Calculated properties

[DFT-r2SCAN] O vacancy near the interface of amorphous Al2O3 on bixbyite In2O3(001), 1.9 Å into the amorphous Al2O3 from interface 1, at a site bonded to 3 Al (remark: one site in one model; one charge is only metastable; includes a wider rearrangement of the stack; not converged with the cell's size; a lower structure may be missing; the same calculation in HSE06 missed its lab check): transition level above valence band of bixbyite In2O3 (+2/0) = 3.59 eV